Simulation summary

Formula & Symmetry & Method & Magnetic moment [μB/atom] \\
\hline
trigonal RbKWO$_{4}$ & P3m1 & DFT-r2SCAN & 0.00 \\
tetragonal CsPb$_{2}$F$_{5}$ & I4/mmm & r2SCAN+rVV10 & 0.00 \\
YGaO & P4/nmm & r2SCAN+rVV10 & 0.00 \\
KNa2TaS4 & P-421c & r2SCAN+rVV10 & 0.00 \\
trigonal NaNbSeS & P3m1 & DFT-r2SCAN & 0.00 \\
PtCuIn3Sn & R3m & r2SCAN+rVV10 & 0.00 \\
monoclinic K$_{3}$SbSe$_{3}$S & Cc & r2SCAN+rVV10 & 0.00 \\
orthorhombic Al$_{4}$CS$_{4}$ & Cmc2$_{1}$ & DFT-r2SCAN & 0.00 \\